DFT results

crystal & system & method & remark & defect formation energy E_f for q = +2 [eV] \\
\hline
O vacancy near the amorphous HfO2/amorphous InGaZnO4 interface & 0.8 Å into the amorphous HfO2 from interface 1, at a site bonded to 1 Ga + 2 Hf + 1 Zn, Fermi level at the VBM of amorphous InGaZnO4, against O2 molecules & r2SCAN & one site in one model; a nearby site is lower; a lower state of another sort isn't counted; includes a wider rearrangement of the stack; not converged with the cell's size; a lower structure may be missing; not checked against measurements & -1.50 \\